Computed values

Calculations on tetragonal Cs₃Sr₂Cl₇ in I4/mmm with r2SCAN0 yield a computed least direct gap of 7.44 eV, a density of 3.00 g/cm³ and an energy above competing phases of 13 meV/atom.

With hybrid DFT (HSE06), we obtain for orthorhombic Sb₂SiO₅ in Cmc2₁ a computed least direct gap of 4.38 eV.

With DFT (PBE), we obtain for GdO(OH) in P21/m a computed least direct gap of 3.44 eV.

Calculations on rhombohedral Na₂TeI₆ in R-3 with hybrid DFT (HSE06) yield a computed least direct gap of 2.60 eV.

Calculations on hexagonal barium hydride in P6₃/mmc with hybrid DFT (HSE06) yield a computed least direct gap of 3.70 eV.

With hybrid DFT (HSE06), we obtain for trigonal CsCu₃S₂ in P-3m1 a computed least direct gap of 2.87 eV.

Calculations on orthorhombic Cd₃AsAt₃ in Amm2 with DFT (r2SCAN) yield a computed least direct gap of 0.90 eV.

With hybrid DFT (HSE06), we obtain for double perovskite Ca₂ScNbO₆ a computed least direct gap of 4.91 eV.

Calculations on BeClF in Pna21 with hybrid DFT (HSE06) yield a computed least direct gap of 8.04 eV.

With hybrid DFT (HSE06), we obtain for ScAlN2 in R-3m a computed least direct gap of 3.90 eV, a density of 4.25 g/cm³ and an energy above competing phases of 169 meV/atom.

With DFT (PBE), we obtain for trigonal Bi₂Ge₂S₅ in P-3m1 a computed least direct gap of 0.87 eV.

Calculations on tetragonal RbAuO in I4/mmm with hybrid DFT (HSE06) yield a computed least direct gap of 2.84 eV.

Calculations on orthorhombic (CO₂)(C₃N₃Cl₃) in Imm2 with r2SCAN+D4 yield a computed least direct gap of 4.37 eV.

Calculations on monoclinic Cs₄Fe₃F₁₃ in P2/m with r2SCAN+U yield a computed least direct gap of 3.54 eV.

With hybrid DFT (HSE06), we obtain for orthorhombic HfSiTe₄ in Cmc2₁ a computed least direct gap of 0.91 eV.

Calculations on HfZrCl8 in P2 with hybrid DFT (HSE06) yield a computed least direct gap of 4.85 eV.